DFT results

Q: What does DFT-PBEsol give for MgAl2S4 [I-42m]?
A: The formation energy per atom is -1.2 eV/atom.

Task: estimate the DFT-PBEsol result for substitutional Co on the Fe site (CoFe) (3-fold site) in Fe₂SnBiO₆ [R3] (on 1 of 8 sublattice sites) (remark: not the ground state).
Answer: DOS near E_F (about ±0.4 eV) 0.538 states/eV per atom, spin polarization around the Fermi energy -87.50 %, total spin magnetic moment of the cell 35 μB and highest spin magnetic moment among all atomic sites 3.678 μB

Q: What does r2SCAN+D3(BJ) give for a neutral interstitial Cu atom (Cuᵢ) in Cd₂Sn₃ZnO₆ [Cm] (supercell size: 24 atoms, reference: pure elements)?
A: The E_f is 1.6 eV.

Q: What does LDA+U give for LiCrGe2O6 [C2/c]?
A: The magnetic moment is 0.3 μ_B/atom.

Q: What does rev-vdW-DF2 give for FePtNi₅ [R3m] (remark: doubtful: it includes the strain energy of another functional's geometry)?
A: The formation energy per atom is 0.0 eV/atom.

Task: estimate the DFT-PBEsol result for a neutral Rh vacancy (13-fold site) in LaRh6In5 [Cmmm] (36-atom cell).
Answer: DOS near E_F (about ±0.4 eV) 0.428 states/eV per atom

Q: What does DFT-PBEsol give for substitutional Bi on the Sn site (BiSn) (site 3 of 4) in Sn₄Ge₁₁Si [P3m1] (on 1 of 12 sublattice sites)?
A: The DOS near E_F (about ±0.4 eV) is 0.212 states/eV per atom.

Task: estimate the DFT (r2SCAN) result for the (11-20) surface of CaPtAs [P-6m2] (8.4 Å film).
Answer: work function 3.9 eV

Task: estimate the DFT-PBEsol result for EuMg₂Ge₂ [Fmmm].
Answer: DOS near E_F (about ±0.4 eV) 1.334 states/eV per atom, spin polarization around the Fermi energy 72.42 % and highest spin magnetic moment among all atomic sites 6.561 μB

Q: What does DFT (r2SCAN) give for a neutral Br vacancy in Rb4PbBr6 [R-3c] (44-atom cell, from the pure elements)?
A: The E_f is 3.4 eV.

Q: What does r2SCAN+D3(BJ) give for Pd₂AuCu₂ [Cmcm] (remark: doubtful: the cell and its end members may not have kept one structure)?
A: The energy of mixing ΔE_mix (reference states: Au₃Cu₂ and Pd₃Cu₂, both in space group I4/mmm) is -54.21 meV per atom.

Q: What does DFT (LDA) give for SrSiAs2 [I-42d]?
A: The m_e* is 0.37 m0.

Q: What does rev-vdW-DF2 give for substitutional Ta on the Cu site (TaCu) in L12 AuCu₃ [Pm3̄m] (on 1 of 24 sublattice sites) (remark: doubtful: it includes the strain energy of another functional's geometry)?
A: The ΔE_sub is 0.8 eV.

Task: estimate the hybrid DFT (HSE06) result for CaNi₂In₂ [C2/m].
Answer: calculated VBM–CBM gap 0.0 eV

Q: What does hybrid DFT (HSE06) give for a Cs₄RuO₄(010) slab [C2/m] (13.2 Å thick film)?
A: The magnetic moment is 0.2 μ_B/atom.

Task: estimate the hybrid DFT (HSE06) result for a (112̄0) slab of LaTaSi₃ (around 9 Å in thickness, indices relative to the ordered structure's axes, outermost Si exchanged for Sn).
Answer: DOS near E_F (about ±0.2 eV) 0.417 states/eV per atom

Q: What does hybrid DFT (HSE06) give for angelellite (Fe₄As₂O₁₁) [P1̄] (remark: not the ground state)?
A: The calculated VBM–CBM gap is 2.4 eV.

Task: estimate the TM result for substitutional Ga on the Al site (GaAl) (12-fold site) in CoAg₂Al₂ [I4mm] (on 1 of 10 sublattice sites).
Answer: DOS near E_F (about ±0.4 eV) 0.443 states/eV per atom, spin polarization around the Fermi energy -15.47 %, total spin magnetic moment of the cell 3.948 μB and highest spin magnetic moment among all atomic sites 0.867 μB

Q: What does DFT-PBEsol give for Mn₄Ir₂Rh₄Pt₂Al₃Ga [Fmm2]?
A: The average distance from Ga to its 14 nearest neighbors is 2.781 Å.

Task: estimate the PET-OMat-S (machine-learned potential) result for substitutional Ce on the Mo site (CeMo) in MoP₂ [Cmc2₁] (on 1 of 12 sublattice sites).
Answer: ΔE_sub 1.2 eV

Q: What does rVV10 give for substitutional Bi on the Sn site (BiSn) (site 2 of 4) in Sn₂S₃Te [Pm] (on 1 of 8 sublattice sites)?
A: The ΔE_sub is 0.6 eV.

Q: What does DFT-PBEsol give for a neutral Ge-on-Sc antisite (GeSc) (8-fold site) in Sc₃Ge₄ [Cmcm] (supercell of 42 atoms)?
A: The DOS near E_F (about ±0.4 eV) is 0.391 states/eV per atom.

Task: estimate the HISS result for YInO₃ [Pnma].
Answer: calculated min. direct gap 5.212 eV

Q: What does DFT (r2SCAN) give for LaYTe₂O₂ [Aea2]?
A: The DOS near E_F (about ±0.4 eV) is 0.187 states/eV per atom and the energy of mixing ΔE_mix (reference states: LaTeO and YTeO, both in space group Cmce) is 12.12 meV per atom.

Task: estimate the DFT (LDA) result for the (100) surface of BaScSi [P4/nmm] (9.5 Å film).
Answer: work function 2.0 eV

Task: estimate the DFT-PBEsol result for Sr₂Cu₃S₂O₃ [Imm2].
Answer: atomic volume 15 Å3/atom

Q: What does r2SCAN+SOC give for the (100) surface of Ba3SiCl2 [Immm] (9.4 Å film) (remark: doubtful: it includes the strain energy of another functional's geometry)?
A: The surface energy per unit area is 0.5 J/m^2.

Q: What does DFT-PBEsol give for a neutral Ni vacancy in CaNiSi3 [I4mm] (25-atom cell)?
A: The DOS near E_F (about ±0.4 eV) is 0.304 states/eV per atom.

Q: What does BLYP give for a neutral Ti interstitial in Mg7TiH16 [Fm-3m] (24-atom cell) (remark: doubtful)?
A: The spin polarization around the Fermi energy is 13.17 %.

Task: estimate the DFT-PBEsol result for a (112̄0) slab of Y₄PdCu₂Zn (thickness ≈ 7 Å, indexed as {110} in the underlying cubic cell).
Answer: DOS near E_F (about ±0.2 eV) 0.883 states/eV per atom

Task: estimate the DFT (r2SCAN) result for a RbO₂F₂(010) slab [C2/m] (4.4 Å thick film) (remark: doubtful: it includes the strain energy of another functional's geometry).
Answer: surface energy per unit area 0.2 J/m^2

Q: What does hybrid DFT (HSE06) give for a LiFeO₃(100) slab [Pnna] (9.5 Å thick film) (remark: not the ground state)?
A: The highest spin magnetic moment among all atomic sites is 2.579 μB.